First-principles data

formula  system  theory  remark  result
low-density a-InGaZnO4 (ρ = 5.53 g/cm³)  O atom (neighbours Ga at 1.81 Å (which has 4 O), Ga at 1.86 Å (3 O), In at 2.14 Å (6 O); 3.06 Å from the defect) at an O vacancy (charge 0; the missing O was bonded to 1 Ga and 2 Zn; nearest metals Ga at 1.4 Å, Zn at 1.8 Å, Ga at 2.9 Å, Zn at 3.1 Å and Ga at 3.8 Å), 1 eV line broadening, absolute energy scale set by the measured peak of ZnO  r²SCAN with half a core hole  not checked against measurements; a learned potential made the glass  O K-edge absorption cross section at the 1st of 4 peaks 0.59 Mb; maximum cross-section σ_max of O K-edge absorption peak 2 of 4 0.81 Mb; O K-edge absorption cross section at the 3rd of 4 peaks 1.22 Mb; O K-edge XAS peak cross-section (peak 4 of 4) 0.47 Mb
amorphous In-Zn mixed oxide with a molar In-to-Zn ratio of 5:1  O atom (of a hydroxyl; neighbours Zn at 1.98 Å (which has 4 O), Zn at 2.12 Å (5 O), In at 2.21 Å (6 O); H at 1.026 Å; 1.03 Å from the defect) at interstitial H (charge +1; as a hydroxyl; nearest metals Zn at 2.5 Å, Zn at 2.5 Å, In at 2.7 Å, In at 2.7 Å and In at 2.8 Å), 1 eV line broadening, absolute energy scale set by the measured peak of ZnO  r²SCAN with a full core hole  not checked against measurements; a learned potential made the glass  O K-edge absorption cross section at the 1st of 2 peaks 0.92 Mb; maximum cross-section σ_max of O K-edge absorption peak 2 of 2 1.30 Mb
amorphous Ga-Zn oxide (Ga:Zn = 1:1)  O atom (neighbours Ga at 1.90 Å (which has 4 O), Zn at 1.98 Å (4 O), Zn at 1.99 Å (4 O), Zn at 2.03 Å (4 O)), defect-free, quenched sample 7, 1 eV broadening, energy scale calibrated to ZnO's measured peak  r²SCAN with a full core hole  not checked against measurements; a learned potential made the glass  O K-edge absorption cross section at the 1st of 2 peaks 1.31 Mb; maximum cross-section σ_max of O K-edge absorption peak 2 of 2 0.91 Mb
amorphous 3:2:1 indium-gallium-zinc oxide  O atom (neighbours In at 2.06 Å (which has 5 O), In at 2.07 Å (5 O), In at 2.08 Å (6 O); 2.41 Å from the defect) at an O vacancy (charge +2; the missing O was bonded to 4 In; nearest metals In at 2.4 Å, In at 2.4 Å, In at 2.6 Å, In at 2.7 Å and Ga at 3.3 Å), 1 eV line broadening, absolute energy scale set by the measured peak of ZnO  r²SCAN with half a core hole  not checked against measurements; a learned potential made the glass; includes a lasting rearrangement of the glass  O K-edge absorption cross section at the 1st of 3 peaks 1.08 Mb; maximum cross-section σ_max of O K-edge absorption peak 2 of 3 0.90 Mb; O K-edge absorption cross section at the 3rd of 3 peaks 1.05 Mb